Simulation summary

Q: What does RPBE give for a 3-atom Nb cluster on Cu(111) (lowest form found, unreacted with the surface) (remark: the same calculation in r2SCAN+rVV10 missed its lab check)?
A: The −E_form per atom of the adsorbed cluster, relative to isolated adatoms (positive = stable) is 1.68 eV, the ΔE for detaching one adatom to infinite separation on the surface is 2.37 eV, the energy per metal atom referenced to the bulk phase of the metal is 1.75 eV and the average binding energy per atom of the supported cluster, free-atom reference (positive = bound) is 4.64 eV.

Q: What does GGA-PBEsol give for a 2-atom Mo cluster on bare Ti-terminated TiN(111) (lowest form found, unreacted with the surface) (remark: the same calculation in r2SCAN+rVV10 missed its lab check; includes a change of the slab's own moment; the program warned about an electronic state; the slab's magnetism may be an artefact)?
A: The −E_form per atom of the adsorbed cluster, relative to isolated adatoms (positive = stable) is 0.80 eV, the ΔE for detaching one adatom to infinite separation on the surface is 1.59 eV, the energy per metal atom referenced to the bulk phase of the metal is 1.26 eV and the average binding energy per atom of the supported cluster, free-atom reference (positive = bound) is 5.86 eV.

Q: What does r2SCAN+rVV10 give for Cu_4 cluster on Ge(100)-(2×1) with H on both dimer atoms, one apiece (lowest form found, unreacted with the surface) (remark: this method missed its lab check; an atom lies within the surface; may include a change of the surface itself; includes the cost of raising sunken adatoms to the surface; rests on an intact structure that is metastable against reacting with the surface; the flat form isn't level)?
A: The −E_form per atom of the adsorbed cluster, relative to isolated adatoms (positive = stable) is 0.73 eV and the ΔE for detaching one adatom to infinite separation on the surface is 1.11 eV.

Task: estimate the r2SCAN+rVV10 result for Co_4 cluster on the clean Ta-terminated θ-TaN(0001) surface (lowest form found, unreacted with the surface) (remark: this method missed its lab check; the program warned about an electronic state; the slab's magnetism may be an artefact; its magnetic state differs between methods).
Answer: −E_form per atom of the adsorbed cluster, relative to isolated adatoms (positive = stable) 0.01 eV, ΔE for detaching one adatom to infinite separation on the surface 0.12 eV, average binding energy per atom of the supported cluster, free-atom reference (positive = bound) 4.80 eV and dissociation energy into adsorbed 2-atom and 2-atom clusters 0.23 eV

Q: What does r2SCAN+rVV10 give for W_5 adsorbed on Cl-covered α-cristobalite SiO2(101) (4.9 Cl/nm²) (lowest form found, unreacted with the surface) (remark: this method missed its lab check; rests on an intact structure that is metastable against reacting with the surface)?
A: The −E_form per atom of the adsorbed cluster, relative to isolated adatoms (positive = stable) is 3.82 eV, the energy per metal atom referenced to the bulk phase of the metal is 4.20 eV, the average binding energy per atom of the supported cluster, free-atom reference (positive = bound) is 4.16 eV and the dissociation energy into adsorbed 3-atom and 2-atom clusters is 7.26 eV.

Q: What does GGA-PBEsol give for a cluster of 3 Ru atoms on Si(111) with each top Si atom bonded to one CH3 (lowest form found, unreacted with the surface) (remark: the same calculation in r2SCAN+rVV10 missed its lab check; may include a change of the surface itself; an atom lies within the surface; includes the cost of raising sunken adatoms to the surface; rests on an intact structure that is metastable against reacting with the surface)?
A: The −E_form per atom of the adsorbed cluster, relative to isolated adatoms (positive = stable) is -2.99 eV.

Task: estimate the rev-vdW-DF2 result for monolayer MoSe2 with an adsorbed Co_2 cluster (lowest form found, unreacted with the surface) (remark: the same calculation in r2SCAN+rVV10 missed its lab check; an atom lies within the surface; rests on an intact structure that is metastable against reacting with the surface; the flat form isn't level).
Answer: −E_form per atom of the adsorbed cluster, relative to isolated adatoms (positive = stable) 0.35 eV, ΔE for detaching one adatom to infinite separation on the surface 0.70 eV, energy per metal atom referenced to the bulk phase of the metal 2.50 eV and average binding energy per atom of the supported cluster, free-atom reference (positive = bound) 2.67 eV

Q: What does rev-vdW-DF2 give for a 5-atom Ru cluster on the bare α-Al2O3(0001) surface (lowest form found, unreacted with the surface) (remark: the same calculation in r2SCAN+rVV10 missed its lab check)?
A: The −E_form per atom of the adsorbed cluster, relative to isolated adatoms (positive = stable) is 2.51 eV, the ΔE for detaching one adatom to infinite separation on the surface is 3.46 eV, the energy per metal atom referenced to the bulk phase of the metal is 2.61 eV, the average binding energy per atom of the supported cluster, free-atom reference (positive = bound) is 4.55 eV and the dissociation energy into adsorbed 3-atom and 2-atom clusters is 4.05 eV.

Task: estimate the r2SCAN+rVV10 result for Mo cluster with 2 atoms on Ta(110) (lowest form found, unreacted with the surface) (remark: this method missed its lab check).
Answer: −E_form per atom of the adsorbed cluster, relative to isolated adatoms (positive = stable) 0.24 eV, ΔE for detaching one adatom to infinite separation on the surface 0.47 eV, energy per metal atom referenced to the bulk phase of the metal 0.90 eV and average binding energy per atom of the supported cluster, free-atom reference (positive = bound) 5.08 eV

Q: What does r2SCAN+rVV10 give for monolayer WSe2 with an adsorbed Fe_4 cluster (lowest form found, unreacted with the surface) (remark: this method missed its lab check)?
A: The −E_form per atom of the adsorbed cluster, relative to isolated adatoms (positive = stable) is 1.08 eV, the ΔE for detaching one adatom to infinite separation on the surface is 1.97 eV, the energy per metal atom referenced to the bulk phase of the metal is 2.53 eV and the average binding energy per atom of the supported cluster, free-atom reference (positive = bound) is 2.35 eV.

Q: What does HSE06+D3(BJ)//r2SCAN+rVV10 give for a 2-atom W cluster on chlorinated monoclinic HfO2(-111), with 2.3 terminal Cl and 6.9 bridging Cl per nm² (lowest form found, including any reaction with the surface) (remark: the same calculation in r2SCAN+rVV10 missed its lab check; may include a change of the surface itself; it reacts with the surface, and a lower structure may well be missing)?
A: The −E_form per atom of the adsorbed cluster, relative to isolated adatoms (positive = stable) is 0.52 eV and the average binding energy per atom of the supported cluster, free-atom reference (positive = bound) is 3.98 eV.

Q: What does r2SCAN+rVV10 give for Ru_2 on clean monoclinic ZrO2(-111) (lowest form found, unreacted with the surface) (remark: this method missed its lab check; rests on an intact structure that is metastable against reacting with the surface)?
A: The −E_form per atom of the adsorbed cluster, relative to isolated adatoms (positive = stable) is 0.78 eV and the ΔE for detaching one adatom to infinite separation on the surface is 1.56 eV.

Q: What does GGA-PBEsol give for Cu_3 adsorbed on pristine β-Mo2N(001) (lowest form found, unreacted with the surface) (remark: the same calculation in r2SCAN+rVV10 missed its lab check; a much lower form may have been missed)?
A: The −E_form per atom of the adsorbed cluster, relative to isolated adatoms (positive = stable) is 0.00 eV, the ΔE for detaching one adatom to infinite separation on the surface is 0.52 eV, the energy per metal atom referenced to the bulk phase of the metal is 0.45 eV and the average binding energy per atom of the supported cluster, free-atom reference (positive = bound) is 3.63 eV.

Task: estimate the r2SCAN+rVV10 result for Ta_3 on bare β-Mo2N-type tetragonal W2N(001) (lowest form found, unreacted with the surface) (remark: this method missed its lab check; rests on an intact structure that is metastable against reacting with the surface; the slab's magnetism may be an artefact; the surface is metastable, as it has a lower form).
Answer: −E_form per atom of the adsorbed cluster, relative to isolated adatoms (positive = stable) 0.56 eV, ΔE for detaching one adatom to infinite separation on the surface 1.13 eV, energy per metal atom referenced to the bulk phase of the metal 1.02 eV and average binding energy per atom of the supported cluster, free-atom reference (positive = bound) 7.28 eV

Task: estimate the r2SCAN+rVV10 result for rhodium cluster (n = 3) on a bare GaAs(110) substrate (lowest form found, including any reaction with the surface) (remark: this method missed its lab check; an atom lies within the surface; it reacts with the surface, and a lower structure may well be missing; the program warned about an electronic state).
Answer: −E_form per atom of the adsorbed cluster, relative to isolated adatoms (positive = stable) 0.55 eV, energy per metal atom referenced to the bulk phase of the metal 0.73 eV and average binding energy per atom of the supported cluster, free-atom reference (positive = bound) 5.05 eV

Q: What does r2SCAN+rVV10 give for a 3-atom Ti cluster on bare GaN(10-10) (lowest form found, unreacted with the surface) (remark: this method missed its lab check; rests on an intact structure that is metastable against reacting with the surface)?
A: The −E_form per atom of the adsorbed cluster, relative to isolated adatoms (positive = stable) is 0.10 eV, the ΔE for detaching one adatom to infinite separation on the surface is -0.03 eV, the energy per metal atom referenced to the bulk phase of the metal is 0.39 eV and the average binding energy per atom of the supported cluster, free-atom reference (positive = bound) is 4.49 eV.

Q: What does GGA-PBEsol give for a 2-atom Fe cluster on graphene (lowest form found, unreacted with the surface) (remark: the same calculation in r2SCAN+rVV10 missed its lab check)?
A: The −E_form per atom of the adsorbed cluster, relative to isolated adatoms (positive = stable) is 0.60 eV, the ΔE for detaching one adatom to infinite separation on the surface is 1.21 eV, the energy per metal atom referenced to the bulk phase of the metal is 3.60 eV and the average binding energy per atom of the supported cluster, free-atom reference (positive = bound) is 2.05 eV.

Q: What does rev-vdW-DF2 give for a 4-atom Sb cluster on monolayer WS2 (lowest form found, unreacted with the surface) (remark: the same calculation in r2SCAN+rVV10 missed its lab check)?
A: The −E_form per atom of the adsorbed cluster, relative to isolated adatoms (positive = stable) is 2.28 eV, the ΔE for detaching one adatom to infinite separation on the surface is 3.67 eV, the average binding energy per atom of the supported cluster, free-atom reference (positive = bound) is 2.57 eV and the dissociation energy into adsorbed 2-atom and 2-atom clusters is 2.93 eV.

Q: What does rev-vdW-DF2 give for a 3-atom Ti cluster on bare InP(110) (lowest form found, including any reaction with the surface) (remark: the same calculation in r2SCAN+rVV10 missed its lab check; may include a change of the surface itself; an atom lies within the surface; it reacts with the surface, and a lower structure may well be missing)?
A: The −E_form per atom of the adsorbed cluster, relative to isolated adatoms (positive = stable) is 0.80 eV, the energy per metal atom referenced to the bulk phase of the metal is -0.20 eV and the average binding energy per atom of the supported cluster, free-atom reference (positive = bound) is 5.58 eV.

Task: estimate the GGA-PBEsol result for the Cu_4 cluster on a 1T-HfS2 monolayer (lowest form found, unreacted with the surface) (remark: the same calculation in r2SCAN+rVV10 missed its lab check).
Answer: −E_form per atom of the adsorbed cluster, relative to isolated adatoms (positive = stable) -0.40 eV, ΔE for detaching one adatom to infinite separation on the surface -0.04 eV, energy per metal atom referenced to the bulk phase of the metal 1.19 eV, average binding energy per atom of the supported cluster, free-atom reference (positive = bound) 2.88 eV and dissociation energy into adsorbed 2-atom and 2-atom clusters -0.14 eV

Q: What does HSE06+D3(BJ)//r2SCAN+rVV10 give for 2-atom titanium cluster on an unsupported MoS2 monolayer with one out of 16 upper-layer S atoms missing (lowest form found, unreacted with the surface) (remark: the same calculation in r2SCAN+rVV10 missed its lab check; each separated part has a vacancy of its own; rests on an intact structure that is metastable against reacting with the surface; the flat form isn't level)?
A: The −E_form per atom of the adsorbed cluster, relative to isolated adatoms (positive = stable) is -1.15 eV and the ΔE for detaching one adatom to infinite separation on the surface is -2.30 eV.

Task: estimate the r2SCAN+rVV10 result for a 3-atom Mo cluster on bare NiSi(010), in the setting Pnma, whose b is the shortest axis (lowest form found, including any reaction with the surface) (remark: this method missed its lab check; may include a change of the surface itself; it reacts with the surface, and a lower structure may well be missing; the thin slab distorts; the surface is metastable, as it has a lower form).
Answer: −E_form per atom of the adsorbed cluster, relative to isolated adatoms (positive = stable) 0.33 eV, energy per metal atom referenced to the bulk phase of the metal 0.39 eV and average binding energy per atom of the supported cluster, free-atom reference (positive = bound) 5.59 eV

Task: estimate the GGA-PBEsol result for W cluster with 2 atoms on Pt(111) (lowest form found, unreacted with the surface) (remark: the same calculation in r2SCAN+rVV10 missed its lab check).
Answer: −E_form per atom of the adsorbed cluster, relative to isolated adatoms (positive = stable) -0.05 eV, ΔE for detaching one adatom to infinite separation on the surface -0.10 eV, energy per metal atom referenced to the bulk phase of the metal 2.13 eV and average binding energy per atom of the supported cluster, free-atom reference (positive = bound) 7.01 eV

Task: estimate the r2SCAN+rVV10 result for a 2-atom Ru cluster on the bare α-MoO3(010) surface (lowest form found, unreacted with the surface) (remark: this method missed its lab check).
Answer: −E_form per atom of the adsorbed cluster, relative to isolated adatoms (positive = stable) 0.56 eV, ΔE for detaching one adatom to infinite separation on the surface 1.12 eV, energy per metal atom referenced to the bulk phase of the metal 2.32 eV and average binding energy per atom of the supported cluster, free-atom reference (positive = bound) 4.35 eV

Q: What does GGA-PBEsol give for Pt cluster with 5 atoms on Ru(0001) (lowest form found, unreacted with the surface) (remark: the same calculation in r2SCAN+rVV10 missed its lab check; a larger cell may hold a lower, longer shape)?
A: The −E_form per atom of the adsorbed cluster, relative to isolated adatoms (positive = stable) is 0.41 eV, the ΔE for detaching one adatom to infinite separation on the surface is 0.75 eV, the energy per metal atom referenced to the bulk phase of the metal is 0.18 eV and the dissociation energy into adsorbed 3-atom and 2-atom clusters is 0.78 eV.

Q: What does RPBE give for a 2-atom Rh cluster on W(110), with half a layer of O in threefold hollows (2×1) (lowest form found, including any reaction with the surface) (remark: the same calculation in r2SCAN+rVV10 missed its lab check; it reacts with the surface, and a lower structure may well be missing)?
A: The −E_form per atom of the adsorbed cluster, relative to isolated adatoms (positive = stable) is 0.00 eV, the energy per metal atom referenced to the bulk phase of the metal is 0.51 eV and the average binding energy per atom of the supported cluster, free-atom reference (positive = bound) is 4.48 eV.

Task: estimate the RPBE result for Pt cluster with 4 atoms on Co(0001) (lowest form found, unreacted with the surface) (remark: the same calculation in r2SCAN+rVV10 missed its lab check; a larger cell may hold a lower, longer shape).
Answer: −E_form per atom of the adsorbed cluster, relative to isolated adatoms (positive = stable) 0.25 eV, ΔE for detaching one adatom to infinite separation on the surface 0.19 eV, energy per metal atom referenced to the bulk phase of the metal 0.19 eV, average binding energy per atom of the supported cluster, free-atom reference (positive = bound) 4.64 eV and dissociation energy into adsorbed 2-atom and 2-atom clusters 0.56 eV

Task: estimate the RPBE result for Ir cluster with 4 atoms on Ir(111) (lowest form found, unreacted with the surface) (remark: the same calculation in r2SCAN+rVV10 missed its lab check; a larger cell may hold a lower, longer shape).
Answer: −E_form per atom of the adsorbed cluster, relative to isolated adatoms (positive = stable) 0.59 eV, ΔE for detaching one adatom to infinite separation on the surface 0.62 eV, energy per metal atom referenced to the bulk phase of the metal 1.22 eV, average binding energy per atom of the supported cluster, free-atom reference (positive = bound) 5.31 eV and dissociation energy into adsorbed 2-atom and 2-atom clusters 1.01 eV

Q: What does RPBE give for a 5-atom Rh cluster on bare TiC(100) (lowest form found, unreacted with the surface) (remark: the same calculation in r2SCAN+rVV10 missed its lab check; a larger cell may hold a lower, longer shape; rests on an intact structure that is metastable against reacting with the surface)?
A: The −E_form per atom of the adsorbed cluster, relative to isolated adatoms (positive = stable) is 0.57 eV, the ΔE for detaching one adatom to infinite separation on the surface is 0.75 eV, the energy per metal atom referenced to the bulk phase of the metal is 0.77 eV, the average binding energy per atom of the supported cluster, free-atom reference (positive = bound) is 4.21 eV and the dissociation energy into adsorbed 3-atom and 2-atom clusters is 0.76 eV.

Q: What does r2SCAN+rVV10 give for Ru cluster with 5 atoms on Mo(110) (lowest form found, unreacted with the surface) (remark: this method missed its lab check)?
A: The −E_form per atom of the adsorbed cluster, relative to isolated adatoms (positive = stable) is 0.09 eV, the ΔE for detaching one adatom to infinite separation on the surface is 0.11 eV, the energy per metal atom referenced to the bulk phase of the metal is 0.37 eV, the average binding energy per atom of the supported cluster, free-atom reference (positive = bound) is 6.30 eV and the dissociation energy into adsorbed 3-atom and 2-atom clusters is 0.32 eV.

Task: estimate the GGA-PBEsol result for Co_3 adsorbed on pristine β-Si3N4(0001) (lowest form found, unreacted with the surface) (remark: the same calculation in r2SCAN+rVV10 missed its lab check; a much lower form may have been missed; a cluster changed between flat and heaped in this method; the surface is metastable, as it has a lower form).
Answer: −E_form per atom of the adsorbed cluster, relative to isolated adatoms (positive = stable) 0.10 eV, ΔE for detaching one adatom to infinite separation on the surface 0.33 eV, energy per metal atom referenced to the bulk phase of the metal 0.60 eV and average binding energy per atom of the supported cluster, free-atom reference (positive = bound) 5.22 eV